First-principles data

With DFT (PBEsol), we obtain for tin nitride (Sn3N4) (I-43d, cubic) (remark: doubtful: the gap is so narrow that the bands may be inverted) a me* of 0.09 mₑ.

Calculations on RbNbS3 (Amm2) with DFT (r2SCAN) (remark: doubtful: the gap is so narrow that the bands may be inverted) yield a me* of 0.36 mₑ.

With DFT (r2SCAN), we obtain for NbScSr2O6 (P4/mmm, tetragonal) (remark: doubtful) a me* of 0.46 mₑ.

With AM05, we obtain for ordered Sn0.5Si0.5O2 (F-43m, cubic) a me* of 0.45 mₑ.

With PBE+D3(BJ), we obtain for beta-gallium selenide a me* of 0.11 mₑ. When it is measured, the electron mass is 0.5 m_e (hexagonal, in the basal plane).

With DFT (r2SCAN), we obtain for ZrCs2Br3I3 (R3m, rhombohedral) ((0001)-plane biaxial strain: +3%) (remark: doubtful) a me* of 1.68 mₑ.

With DFT (PBE), we obtain for ordered Cs0.5Rb0.5CuHfN2 (I-42m, tetragonal) ((001)-plane biaxial strain: +0.5%) (remark: doubtful: the gap is so narrow that the bands may be inverted) a me* of 0.31 mₑ.

With DFT (r2SCAN), we obtain for TiGeSi2O8 (Imm2, orthorhombic) a me* of 1.51 mₑ.

Calculations on a sheet of ordered In0.5Ga0.5S (+1% uniaxial strain along the shortest lattice vector) with GLLB-SC yield a me* of 0.28 mₑ.

Calculations on ordered SrHf0.5Ti0.5O3 (Fm-3m, cubic) (under biaxial strain of +2.4% in the (111) plane, other dimensions fixed) with DFT (PBE) yield a me* of 0.68 mₑ.

With DFT (PBE), we obtain for pyrochlore AgTaO3 (Fd-3m) (-2.4% biaxial strain in the (110) plane) a me* of 0.42 mₑ.

With DFT (PBEsol), we obtain for cubic perovskite CaSnO3 (Pm-3m) a me* of 0.22 mₑ.

With DFT (r2SCAN), we obtain for Ti2HfBa3O9 (Amm2, orthorhombic) (+2.4% uniaxial strain parallel to [001]) a me* of 0.94 mₑ.

Calculations on marshite (copper iodide) with DFT (r2SCAN) yield a me* of 0.18 mₑ. In experiments on it, the electron mass is 0.3 m_e (from emission band temperature shift, exciton-electron collision emission).

Calculations on LuScSi2O7 (C2) (+2.4% biaxial strain in the (100) plane) with DFT (PBE) yield a me* of 2.51 mₑ.

With DFT (PBEsol), we obtain for ordered Hf0.25Zr0.75O2 (Pmm2, orthorhombic) (under biaxial strain of -3% in the (001) plane, other dimensions fixed) a me* of 0.81 mₑ.

With DFT (PBE), we obtain for a sheet of Sb2SeTe2 (εxx = +3%, other strain components zero, x ∥ shortest lattice vector) a me* of 0.10 mₑ.

With GLLB-SC, we obtain for ordered Ge1.5Si1.5N4 (C2, monoclinic) (-1.2% uniaxial strain parallel to [001]) a me* of 0.37 mₑ.

With DFT (PBEsol), we obtain for Mg2Cd4ZnSe7 (R3m) (+3% uniaxial strain along [0001]) a me* of 0.09 mₑ.

Calculations on tungsten triselenide (WSe3) (P4/ncc, tetragonal) (under biaxial strain of -1.5% in the (001) plane, other dimensions fixed) with PBE+D3(BJ) (remark: doubtful: the gap is so narrow that the bands may be inverted) yield a me* of 0.29 mₑ.

With optB88-vdW, we obtain for double perovskite cesium sodium indium chloride a me* of 0.44 mₑ.

Calculations on WSnO5 (Amm2, orthorhombic) with DFT (r2SCAN) (remark: doubtful: the gap is so narrow that the bands may be inverted) yield a me* of 0.29 mₑ.

Calculations on a sheet of Sn3S4Se2 (biaxial in-plane strain ε = +1.5%) with DFT (PBEsol) (remark: doubtful) yield a me* of 0.35 mₑ.

With DFT (PBEsol), we obtain for ScInGa2O6 (P3m1) a me* of 0.24 mₑ.

Calculations on GeSnF4 (P4/nmm) with rev-vdW-DF2 yield a me* of 1.24 mₑ.

Calculations on cubic BaTiO3 (Pm-3m) (-3.6% uniaxial strain along [110]) with AM05 yield a me* of 0.54 mₑ. Experimentally, unstrained BaTiO3 (phase not stated) has an electron mass of 10 m_e (smallest effective mass, slightly oxygen-deficient).

With DFT (PBE), we obtain for Ti2PbSrO6 (Pmm2, orthorhombic) ((010)-plane biaxial strain: -1.5%) (remark: doubtful) a me* of 0.64 mₑ.

With DFT (PBEsol), we obtain for HfZr2TiS8 (P-42m) (remark: doubtful) a me* of 0.68 mₑ.

With PBE+D3(BJ), we obtain for WSSe (Cm) (remark: doubtful) a me* of 0.48 mₑ.

With mBJ, we obtain for ordered Sn0.25Ge0.25Si0.5O2 (Immm, orthorhombic) (P = 3 GPa) a me* of 0.37 mₑ.

Calculations on NiAs-type barium oxide (P6_3/mmc, hexagonal) (-1.6% uniaxial strain parallel to [1-100]) with vdW-DF (remark: doubtful) yield a me* of 0.55 mₑ. As measured, unstrained BaO (phase not stated) has an electron mass of 0.86 m_e (500 to 700 K, polaron, Hall mobility).

With GFN1-xTB (tight binding), we obtain for MoSSe (P-6m2, hexagonal) (-1% uniaxial strain parallel to [11-20]) a me* of 0.81 mₑ.